Calculations on RhPt (P4/mmm) with PBE yield a density of electronic states g(E) within roughly 0.2 eV on either side of the Fermi level of 1.834 states/eV per atom.
With PBE+D3(BJ), we obtain for I_{S} (site 2 of 2) in TaS2 (R-3m) (1 in 16) a density of electronic states g(E) within roughly 0.4 eV on either side of the Fermi level of 0.480 states/eV per atom.
Calculations on an isolated sheet of ordered BiBr0.5I0.5Cl2 with PBEsol yield a mixing enthalpy ΔH_mix with respect to Bi2BrI5 and Bi2BrCl5 in the same 2D structure of 2.854 meV per atom.
With PET-MAD-S 1.6 (machine-learned potential), we obtain for Ti3CN2 (Cmmm) (remark: without LO-TO splitting) a maximum zone-center phonon frequency (no LO-TO splitting) of 612 1/cm.